DFT results

4Hc-TaSe2
functional: r²SCAN+rVV10+SOC
electronic DOS in a window of about ±0.4 eV centered on the Fermi energy: 0.610 states/eV per atom

Zr12PdIn3 (P4/mmm), Ti substituting for Zr (site 3 of 5), 4.17% Ti
functional: r2SCAN
remark: doubtful: the cells may differ in a second way, such as a distortion that only some of them made, so their differences needn't come from the stated change
electronic DOS in a window of about ±0.4 eV centered on the Fermi energy: 0.957 states/eV per atom

La6Sn2NO (Fm-3m), F substituting for O, 1 in 4
functional: r2SCAN
electronic DOS in a window of about ±0.4 eV centered on the Fermi energy: 0.803 states/eV per atom

V2Mo2S7Se (P1)
functional: r²SCAN+D3(BJ)
electronic DOS in a window of about ±0.4 eV centered on the Fermi energy: 0.514 states/eV per atom

InPdPtLa (R3m)
functional: PBEsol
electronic DOS in a window of about ±0.4 eV centered on the Fermi energy: 0.497 states/eV per atom

V4Co3CaO12 (Im-3), point defect Cl_{O}, substituted fraction x = 1/24
functional: r2SCAN
remark: doubtful
electronic DOS in a window of about ±0.4 eV centered on the Fermi energy: 0.287 states/eV per atom

Zn4Cu3La2Mg (P-4m2)
functional: HSE06
electronic DOS in a window of about ±0.4 eV centered on the Fermi energy: 0.618 states/eV per atom

In3Rh2Sc3 (P-62m)
functional: LDA
electronic DOS in a window of about ±0.4 eV centered on the Fermi energy: 0.634 states/eV per atom

ZnPd2Mg (P4/mmm), neutral point defect Pd_{Mg}, 32-atom supercell
functional: PBEsol
electronic DOS in a window of about ±0.4 eV centered on the Fermi energy: 0.249 states/eV per atom

Au2CaGe2 (Fmmm)
functional: LDA
electronic DOS in a window of about ±0.4 eV centered on the Fermi energy: 0.307 states/eV per atom

Zn8PtCa3 (R-3m), neutral point defect Vac_{Ca} (20-fold site), 48-atom supercell
functional: HSE06
electronic DOS in a window of about ±0.4 eV centered on the Fermi energy: 0.367 states/eV per atom

Fe2Si3 (P-3m1)
functional: optB86b-vdW
electronic DOS in a window of about ±0.4 eV centered on the Fermi energy: 0.623 states/eV per atom

VTl2Cl6 (Fm-3m)
functional: SCAN+rVV10
electronic DOS in a window of about ±0.4 eV centered on the Fermi energy: 0.433 states/eV per atom
spin polarization near EF: 100 %
largest local spin magnetic moment μ_spin: 1.135 Bohr magnetons

In5Ag2 (I4/mmm), point defect Cd_{In} (site 2 of 3), substituted fraction x = 1/25
functional: PBEsol
electronic DOS in a window of about ±0.4 eV centered on the Fermi energy: 0.399 states/eV per atom

ScZrRh6 (P4/mmm)
functional: r2SCAN
electronic DOS in a window of about ±0.4 eV centered on the Fermi energy: 0.856 states/eV per atom

Sn3AgAu4Sr2 (P-4m2), neutral point defect Sr_{Sn} (5-fold site), 30-atom supercell
functional: PBEsol
electronic DOS in a window of about ±0.4 eV centered on the Fermi energy: 0.379 states/eV per atom

In3CuAu12 (P4/mmm), point defect Sn_{In} (site 1 of 2), substituted fraction x = 1/6
functional: HSE06
electronic DOS in a window of about ±0.4 eV centered on the Fermi energy: 0.269 states/eV per atom

Sr4Al2Ge2BiAs (Pm)
functional: WC
electronic DOS in a window of about ±0.4 eV centered on the Fermi energy: 0.229 states/eV per atom

V2W2S5Te3 (P3m1), neutral point defect Va_{W} (next to 6 Te), 36-atom supercell
functional: rVV10
electronic DOS in a window of about ±0.4 eV centered on the Fermi energy: 0.475 states/eV per atom
spin polarization near EF: -17.19 %
total spin moment ms of the cell: 4.721 Bohr magnetons
largest local spin magnetic moment μ_spin: 0.799 Bohr magnetons

Ga3Ba2Si (P-6m2), neutral point defect Ba_{i}, 24-atom supercell
functional: PBEsol
electronic DOS in a window of about ±0.4 eV centered on the Fermi energy: 0.482 states/eV per atom

V3Zr2Hf3N8 (R3m), point defect O_{N} (site 5 of 8), 12.5% O-doped
functional: LDA
electronic DOS in a window of about ±0.4 eV centered on the Fermi energy: 0.516 states/eV per atom
spin polarization near EF: 0.44 %
total spin moment ms of the cell: 0.418 Bohr magnetons
largest local spin magnetic moment μ_spin: 0.448 Bohr magnetons

AgGa4Al3 (P-1), neutral Ga vacancy (12-fold site), 32-atom cell
functional: r2SCAN
electronic DOS in a window of about ±0.4 eV centered on the Fermi energy: 0.379 states/eV per atom

Ni10PtPdFe4 (P2/m)
functional: EV93
electronic DOS in a window of about ±0.4 eV centered on the Fermi energy: 0.810 states/eV per atom
spin polarization near EF: -64.04 %
largest local spin magnetic moment μ_spin: 3.031 Bohr magnetons

Al3GaPt4La2 (P-4m2), neutral point defect H_{i}, 40-atom supercell
functional: optB86b-vdW
electronic DOS in a window of about ±0.4 eV centered on the Fermi energy: 0.667 states/eV per atom